With DFT-LDA, we obtain for a Mg atom occupying a Sb lattice site (Mg_Sb) in Sb2Se2Te in R-3m (1 in 14) (remark: doubtful: it includes the strain energy of another functional's geometry) a substitutional energy of -1.63 eV.
Calculations on a Hg atom occupying a Zn lattice site (Hg_Zn) (site 1 of 2) in Sc-Zr-Zn compound ScZr5Zn4 in P4/mmm (1 in 16) with PET-OMat-S (machine-learned potential) yield a substitutional energy of 0.33 eV.
Calculations on a vanadium atom occupying a Nb lattice site in A15 Nb3Si (1 in 24) with HSE06 hybrid DFT yield a substitutional energy of 0.12 eV.
Calculations on a Sb atom occupying a Bi lattice site (Sb_Bi) in Sr-Cu-Bi compound SrCuBi in P-6m2 (1 in 8) with optB88-vdW (remark: doubtful: it includes the strain energy of another functional's geometry) yield a substitutional energy of -0.53 eV.
With SOGGA, we obtain for a Ga atom occupying a Ge lattice site (Ga_Ge) in BaAl2Ge2 (barium aluminum germanide) in I4/mmm (1 in 10) (remark: doubtful: it includes the strain energy of another functional's geometry) a substitutional energy of 0.23 eV.
Calculations on a Ge atom occupying a Ga lattice site (Ge_Ga) in Sc10Ga3As3 (scandium gallium arsenide) in P-62m (1 in 6) with HSE06 hybrid DFT yield a substitutional energy of -0.81 eV.
Calculations on a Pb atom occupying an Al lattice site (Pb_Al) (next to 4 Pt) in Pt-Cu-Al compound Pt2CuAl3 in P-4m2 (1 in 12) with vdW-DF2 (remark: doubtful: it includes the strain energy of another functional's geometry) yield a substitutional energy of 2.50 eV.
Calculations on a Mn atom occupying a Co lattice site (Mn_Co) in Y-Ru-Co compound Y2RuCo in P4/mmm (1 in 8) with r2SCAN meta-GGA (remark: doubtful: the cells may be in different spin or electronic states, so their differences needn't come from the stated change) yield a substitutional energy of -1.61 eV.
Calculations on a F atom occupying a N lattice site (F_N) (site 1 of 5) in CN5Ta5W in Pm (1 in 10) with DFT (PBEsol) yield a substitutional energy of 1.87 eV.
Calculations on a Se atom occupying a S lattice site (Se_S) (site 1 of 2) in CdS (cadmium sulfide) in Pmmn (1 in 12) with DFT-LDA (remark: doubtful: it includes the strain energy of another functional's geometry) yield a substitutional energy of 0.32 eV.
Calculations on a Pt atom occupying an Ag lattice site (Pt_Ag) in Mg-Ag-In compound MgAg2In in Fm-3m (1 in 16) with PET-OMat-S (machine-learned potential) yield a substitutional energy of -1.16 eV.
Calculations on Cd substituting for In in Y2ZrInC in P4/mmm (1 in 6) with MACE-MPA-0 (machine-learned potential) yield a substitutional energy of 0.88 eV.
With r2SCAN meta-GGA, we obtain for a Zn atom occupying a Be lattice site (Zn_Be) in BeCN2 in I-42d (1 in 12) a substitutional energy of 1.62 eV.
With r2SCAN meta-GGA, we obtain for Hf substituting for Nb in NbPtSi in Pnma (1 in 8) a substitutional energy of -0.93 eV.
Calculations on Ge substituting for Al in La2FeAlO6 in C2/m (1 in 4) with r2SCAN meta-GGA (remark: not the ground state) yield a substitutional energy of 4.29 eV.
Calculations on a Cu atom occupying an Au lattice site (Cu_Au) in Sr-Au-Bi compound Sr2Au2Bi in P4/mbm (1 in 12) with r2SCAN meta-GGA yield a substitutional energy of 1.19 eV.
Calculations on Ba substituting for La (next to 2 As, 1 Sb and 3 Te) in La6Sb2AsTe3 in P-1 (1 in 18) with HSE06 hybrid DFT yield a substitutional energy of 0.28 eV.
Calculations on a Ga atom occupying a Cd lattice site (Ga_Cd) (4-fold site) in NaCd4As3 (sodium cadmium arsenide) in R-3m (1 in 16) with PET-OMAD-S (machine-learned potential) yield a substitutional energy of 0.02 eV.
Calculations on a Ca atom occupying an Y lattice site (Ca_Y) in Y2Rh3Ge (yttrium rhodium germanide) in R-3m (1 in 8) with rMS-RPBEl (remark: doubtful: it includes the strain energy of another functional's geometry) yield a substitutional energy of 0.98 eV.
With rev-vdW-DF2, we obtain for a Sb atom occupying a S lattice site (Sb_S) (site 7 of 10) in HfZr3NbS10 (hafnium zirconium niobium sulfide) in P3m1 (1 in 30) a substitutional energy of 3.18 eV.
With r2SCAN meta-GGA, we obtain for a Pt atom occupying a Sn lattice site (Pt_Sn) in Cu-Sn compound Cu3Sn in P6_3/mmc (1 in 6) (remark: doubtful) a substitutional energy of -0.44 eV.
Calculations on Cl substituting for Se (site 1 of 4) in Pt5Se8Te2 in P-1 (1 in 16) with r2SCAN meta-GGA (remark: doubtful: it includes the strain energy of another functional's geometry) yield a substitutional energy of 0.33 eV.
Calculations on C substituting for B in Sc2Ni6B in Fm-3m (1 in 4) with HSE06 hybrid DFT yield a substitutional energy of 1.09 eV.
With DFT-LDA, we obtain for a Sn atom occupying a N lattice site (Sn_N) in AgCNO in P2_1/m (1 in 8) (remark: doubtful: it includes the strain energy of another functional's geometry) a substitutional energy of 3.16 eV.